Computed values

- a single Pb adatom on Cu(110): r²SCAN+rVV10 nearest-neighbour distance to Cu at the saddle point for the most facile hop 2.56 angstrom, hTS of the easiest hop (zero at the clean surface's outermost atom) 1.61 angstrom, net Bader charge at the saddle point of the lowest-energy hopping path 0.29 e, adatom local spin magnetic moment, magnitude, by Hirshfeld analysis at the saddle of the minimum-barrier hop 0.00 μ_B
- cubic C1 Zr1 [Fm-3m], cleavage along the (210) plane, cut between atomic planes 1.05 Å apart, with Zr and C outermost on both sides: PBEsol on rescaled r²SCAN geometries (remark: not checked against measurements) relaxed cleavage energy (sum over both faces, 1×1 cell) 5.39 J/m2, rigid W_sep (both faces together, unrelaxed) 6.25 J/m2, critical stress σc for rigid cleavage, estimated at the r²SCAN peak-stress opening 38.6 GPa
- gas-phase reaction WBr5 + HCOOH → W(HCOO)Br4 + HBr: ωB97M-V//ωB97X-D3(BJ) Eckart tunneling correction factor for the highest transition state at 100 °C 1, Eckart tunneling correction factor for the highest transition state at 200 °C 1, Eckart tunneling correction factor for the highest transition state at 300 °C 1, Eckart tunneling correction factor for the highest transition state at 400 °C 1
- gaseous AsMe2(OSiMe3)⁺, doublet, cation of: dimethyl(trimethylsiloxy)arsine: ωB97X-D3(BJ) zero-point vibrational energy 5.195 eV
- electron-impact appearance of THF⁺ from gaseous LaCl3(thf), with neutral LaCl3 and 2 e⁻ as co-products, thf: tetrahydrofuran: ωB97M-V//ωB97X-D3(BJ) (remark: not checked against measurements) thermochemical threshold at 0 K 10.60 eV
- aqueous cleavage of the Sn-O bond of Sn(CH3)(OH)2-OSn(OH)2CH3 (a cluster model of a tin-oxo resist) by F⁻, 3 further explicit waters, etchant at 1 mol/L, a path on which the metal first binds the new group: ωB97M-V/C-PCM//B3LYP-D4 (remark: this method missed its lab check; the metal has fewer neighbors than in many solids, so may react far more easily than its film; the metal may hold too few waters; ωB97M-V's barriers on metals are below measured ones; forms with a further bridge, which can be much lower, were left out) log10 of the pseudo-first-order Eyring rate constant per bond in s⁻¹ at 25 °C and 1 mol/L etchant 6.0
- previously adsorbate-free noncrystalline Al2O3 surface in which 7.2 oxygen atoms per nm² have been exchanged for sulfur, 1.11 nm² cell: r²SCAN+rVV10 (remark: a rebuilt layer, which a real surface needn't reach; one patch of a glass that a learned potential made) highest occupied state of the slab's upper half relative to the vacuum level -6.88 eV, lowest unoccupied eigenvalue of the upper half of the slab, aligned to the vacuum level -3.81 eV
- dissociation of adsorbed SiH3N(CH3)2 into adsorbed SiH2N(CH3)2 and H on CO-precovered Ni/Si-terminated NiSi(111) (8.6 CO/nm²), 1.16 nm² cell: optB88-vdW//rev-vdW-DF2 (remark: the same calculation in rev-vdW-DF2 missed its lab check on clean surfaces' barriers; the barrier may be too high, as the path starts above the reactants' lowest state; the surface itself rearranges; the layer rearranges into a higher form than its reference, and a lower one may exist) ETS − E(gas-phase reactant) 0.37 eV
- a-HfO2 on a-SiO2, interstitial H (charge -1; 1.5 Å into the amorphous SiO2 from the interface; nearest its centre are H at 0.0 Å, Si at 1.5 Å and O at 2.4 Å) in a stack: PBEsol on HSE06 geometries (remark: atoms' shifts narrowly missed their lab check; one small model of the interface) defect-induced Si 2p XPS binding energy shift in the initial-state approximation for the one atom of the lower-valued of 2 types located 3.4 Å from the center of the defect -0.27 eV, initial-state contribution to the defect-induced Si 2p binding-energy shift ΔEB of an individual atom 3.4 Å from the defect center (algebraically higher of 2 distinct shifts at that distance) -0.11 eV, initial-state O 1s BE with the defect minus that without it, for one atom 3.4 Å from the defect center -0.08 eV, initial-state Hf 4f BE with the defect minus that without it, for one atom 3.4 Å from the defect center -0.08 eV
- wurtzite BeO, Li-on-Be substitution, net spin 2 μB at charge +1 and 1 μB at charge 0: HSE06 (remark: such energies were too low in their lab check) vertical emission energy for radiative capture of an electron by the defect in charge state +1 8.36 eV, vertical absorption energy for exciting a valence band electron to the defect at charge +1 1.20 eV
- 2H-AlN, Cr-on-Al substitution, charge -1, 4 unpaired electrons, no free-carrier scattering, 1e20 defects/cm³: PBEsol (partly with r²SCAN force constants) + T-matrix and Boltzmann transport (remark: the same calculation in r2SCAN missed its lab check on dopants that give free carriers; the defect's scattering is probably a little low; leaves out scattering by the defect's spin or reorientation; sensitive to a small gap between the defect's levels) average inverse relaxation time for phonon-defect scattering at 2 THz (force-constant change ΔK only) 3.2 ns⁻¹, average inverse relaxation time for phonon-defect scattering at 3 THz (force-constant change ΔK only) 38 ns⁻¹, average inverse relaxation time for phonon-defect scattering at 4 THz (force-constant change ΔK only) 310 ns⁻¹, average inverse relaxation time for phonon-defect scattering at 6 THz (force-constant change ΔK only) 110 ns⁻¹, average inverse relaxation time for phonon-defect scattering at 8 THz (force-constant change ΔK only) 93 ns⁻¹, average inverse relaxation time for phonon-defect scattering at 12 THz (force-constant change ΔK only) 89 ns⁻¹
- the reaction RhF6* → RhF5* + F* on Si-terminated MnP-type RhSi(011) (axes b < a < c) precovered with 3.8 N(CH3)2 per nm², 1.58 nm² cell: RPBE//rev-vdW-DF2 (remark: the layer rearranges into a higher form than its reference, and a lower one may exist; the clean surface's value is doubtful) change in transition-state energy from the clean surface, with both energies relative to the gas 0.02 eV
- an O vacancy with added 2 H near the interface of SiO2 on the polar faces of GaN, 0.7 Å into the amorphous SiO2 from interface 1, the Ga face, (0001), of GaN against SiO2: HSE06 (remark: one site in one model) net spin magnetic moment in charge state +1 1 μ_B, maximum Hirshfeld spin moment on a single atom (Ga), charge state +1 0.52 μ_B
- gas-phase ligand exchange via proton transfer HfCl4 + CH3CH(CH3)OH → Hf(CH3CH(CH3)O)Cl3 + HCl: ωB97X-D3(BJ) ΔS of reaction at 1 bar and 298 K -1.6 J/(mol K), change in zero-point energy on reaction -11.4 kJ/mol
- layered hexagonal phase of AlN containing magnesium at 37.5% and molybdenum at 12.5% of the cation sites, constrained to stay flat, stress-free, one quasi-random Al24Mg18Mo6N48 cell: r²SCAN+rVV10 effective CN of Al 4.3, average bond length lav of Al 1.944 angstrom, effective CN of Mg 4.6, average bond length lav of Mg 2.090 angstrom, effective CN of Mo 4.3, average bond length lav of Mo 1.940 angstrom
- amorphous In-Ga-O with In:Ga = 1:5, Ga atom (bonded to 4 O; to 5 O without the defect; 2.59 Å from the defect) at interstitial H (charge -1; as a hydroxyl; nearest metals Ga at 2.3 Å, Ga at 2.5 Å, Ga at 2.6 Å, Ga at 2.7 Å and Ga at 2.7 Å): r2SCAN (remark: such values missed their lab check; a learned potential made the glass; metals trap two of the electrons, and in HSE06 such forms are almost never as stable as charge +1; includes a lasting rearrangement of the glass) ⁷¹Ga quadrupole coupling C_Q (eQV_zz/h) -14.6 MHz, asymmetry parameter η of the electric field gradient tensor 0.69
- gas-phase protolysis YCp3 + HI → YCp2I + CpH: transition-state theory with Eckart tunneling on PW6B95-D3(BJ)//ωB97X-D3(BJ) (remark: the same calculation in ωB97M-V missed its lab check on rates) log10 rate constant (cm3 molecule-1 s-1, 100 °C, high-P limit) -12.2, log10 rate constant (cm3 molecule-1 s-1, 200 °C, high-P limit) -12.4, log10 rate constant (cm3 molecule-1 s-1, 300 °C, high-P limit) -12.6, log10 rate constant (cm3 molecule-1 s-1, 400 °C, high-P limit) -12.6
- isolated Ni adatom on clean β-Mo2N(001): r²SCAN+rVV10 (remark: this method missed its lab check on metal adatoms; the slab's magnetism may be an artefact) adatom adsorption energy, E_ads = E(slab+atom) − E(slab) − E(atom) -4.049 eV
- amorphous phase of In-Ga-Zn-O with 2:1:3 cation stoichiometry, H atom (of a hydroxyl; nearest O at 0.986 and 1.89 Å; its O has Zn at 1.97 Å (which has 4 O), Zn at 1.97 Å (4 O), Zn at 2.10 Å (4 O)) at interstitial H (charge +1; as a hydroxyl; nearest metals Zn at 2.4 Å, Zn at 2.5 Å, Zn at 2.6 Å, Ga at 2.9 Å and Zn at 3.2 Å): HSE06 on r²SCAN geometries (remark: such values missed their lab check, which had only other elements; a learned potential made the glass; includes a lasting rearrangement of the glass) ²H C_Q 0.235 MHz, asymmetry parameter η of the electric field gradient tensor 0.01
- amorphous In-Zn-O with In:Zn = 2:1, O atom (bonded to 4 In at 2.12 to 2.38 Å), defect-free, quenched sample 5: LAK on r²SCAN geometries (remark: such values missed their lab check; a learned potential made the glass) nuclear quadrupole coupling constant C_Q of ¹⁷O 2.39 MHz
- Si-N cleavage reaction in the SiN_x wet etch by aqueous HF (model cluster Si(NH2)(OH)2-N(SiH3)2), 3 further explicit waters, etchant at 1 mol/L, associative path: LC-ωPBE-D3(BJ)/SMD//B3LYP-D4 (remark: this method missed its lab check; in ωB97M-V/SMD it lies below a neighboring minimum, so is no barrier from that side) Gibbs free energy change at 25 °C from the isolated reactants to the third transition state (transfer of hydrogen) 33.9 kJ/mol
- reaction dmap* → CH3CHCH2N(CH3)CH3* + O* on Al/Cu-terminated θ-CuAl2(101), dmap: 1-dimethylamino-2-propoxide: harmonic transition-state theory on optB88-vdW//rev-vdW-DF2 (remark: the same calculation in rev-vdW-DF2 missed its lab check on barriers; the barrier may be too low, as DFT didn't follow the whole path) log10 of the forward rate constant in s⁻¹ at 200 °C 2.5, log10 of the forward rate constant in s⁻¹ at 300 °C 4.3, log10 of the forward rate constant in s⁻¹ at 400 °C 5.7, log10(k_rev/s⁻¹) at 300 °C, per site at unit coverages -3.2
- gaseous Y(OMe), name: methoxoyttrium: G0W0@ωB97X-D3(BJ)//ωB97X-D3(BJ) (remark: not checked against measurements) IE of occupied level 1, numbered from the top with degenerate levels merged 5.9 eV, IE of occupied level 2, numbered from the top with degenerate levels merged 10.9 eV, IE of occupied level 3, numbered from the top with degenerate levels merged 15.1 eV, IE of occupied level 4, numbered from the top with degenerate levels merged 15.5 eV, IE of occupied level 5, numbered from the top with degenerate levels merged 21.9 eV, IE of occupied level 6, numbered from the top with degenerate levels merged 29.5 eV
- amorphous Al2SiO5, reaction Al-O + H2 → Al-H + H-O of one molecule with one Al-O bond, at one 1.92 Å bond picked for a low transition state, with the attacked Al bonded to 5 O, and the leaving O to 3 Al at angles of 124° and 127° to the bond: r²SCAN on r²SCAN+rVV10 geometries (remark: the same calculation in r2SCAN+rVV10 missed its lab check on reaction energies; a learned potential made the glass; the search is unsure in glasses with a metal) net reaction energy E_rxn (reference: molecule in vacuum and empty glass matrix, negative values favorable) 0.62 eV
- m-ZrO2, Os-on-Zr substitution, charge +1, spin 3/2, about C1 symmetry, nucleus: Zr with 7 O at 2.04 to 2.25 Å, 3.22 Å from the atom with the most spin: PBEsol on HSE06 geometries (remark: not checked against measurements; the sign means little, as η is near 1) CQ(⁹¹Zr) -17.9 MHz
- amorphous In-Ga-Zn oxide (In:Ga:Zn = 3:1:1), H atom (neighbours Zn at 1.61 Å (which has 3 O), In at 2.03 Å (3 O); nearest O at 2.44 and 2.50 Å) at an O vacancy with one H 2.7 Å away (charge -1; as H on metal; the missing O was bonded to 2 In and 1 Ga; the metals nearest to the vacant site are In at 1.5 Å, Ga at 1.7 Å, In at 2.9 Å, Zn at 3.2 Å and In at 3.3 Å): HSE06 on r²SCAN geometries (remark: such values missed their lab check, which had only other elements; a learned potential made the glass; metals trap two of the electrons, and in HSE06 such forms are almost never as stable as charge +1; includes a lasting rearrangement of the glass) ²H C_Q 0.056 MHz, asymmetry parameter η of the electric field gradient tensor 0.38
- C2H6* dissociating to C2H5* + H* on Al/Cu-terminated η2-CuAl(001) (b < c < a): RPBE//rev-vdW-DF2 (remark: not checked against measurements) reaction energy with each species adsorbed separately 0.15 eV
- the hcp Ru(0001) / 4 atomic planes of bcc Nb(110) / hcp Ru(0001) junction, listed from the bottom up, matched at 11:9:11 surface cells, strained by up to 0.2%, each crystal's close-packed rows turned from the last one's by 5° then 5°: r2SCAN (remark: an idealized interface) interlayer spacing at the bottom Ru/Nb interface 2.30 angstrom, smallest nearest-neighbour Ru–Nb separation between the lower ruthenium crystal and the niobium 2.54 angstrom
- HfZrO4 [Pc], N on O's site next to Ti on Hf's site, polar orthorhombic phase, Hf and Zr in alternate (001) planes, charge -1, on the O site with 2 Hf at 2.12 to 2.24 Å and 2 Zr at 2.15 to 2.26 Å: r2SCAN (remark: such values missed their lab check, which had only other elements; the frozen core may make Hf's shifts 10 to 20% too large) ΔEB(Hf 4f) w.r.t. perfect bulk (initial-state approx., 1 atom, 2.7 Å from defect center) -0.36 eV, ΔEB(Hf 4f) w.r.t. perfect bulk (initial-state approx., 1 atom, 4.6 Å from defect center) -0.21 eV
- 4H-SiC [P63mc], defect pair of a vacancy on the C sublattice and a vanadium-on-Si substitution, on the hexagonal site of C and the hexagonal site of Si, net spin 0 μB at charge -1 and 1 μB at charge -2, in a metastable form at charge -2: HISS (remark: from an extrapolated curve; such barriers missed their lab check, and real ones can be far lower) classical barrier for electron capture at charge state -1 (configuration-coordinate diagram) 0.08 eV
- amorphous Ga-Zn oxide (Ga:Zn = 2:1), O atom (of a hydroxyl; neighbours Ga at 1.84 Å (which has 4 O), Ga at 1.92 Å (5 O); H at 0.993 Å; 0.99 Å from the defect) at interstitial H (charge +1; as a hydroxyl; nearest metals Ga at 2.3 Å, Ga at 2.4 Å, Ga at 2.6 Å, Ga at 3.3 Å and Ga at 3.3 Å): LAK ΔSCF on r²SCAN geometries (remark: a learned potential made the glass; without the cell's charged background, about 0.2 eV higher per unit of positive charge) oxygen 1s core-level binding energy minus its mean value in the film without defects 1.32 eV
- chlorinated rutile TiO2(110), with 2.6 terminal Cl and 2.6 bridging Cl per nm², C atom (bonded to H and 2 O) of intact adsorbed HCOOH, coverage 0.87 per nm²: r²SCAN ΔSCF on r²SCAN+rVV10 geometries (remark: not checked against measurements) ΔBE_i(C 1s) vs. gas-phase HCOOH, C bonded to H and 2 O 1.98 eV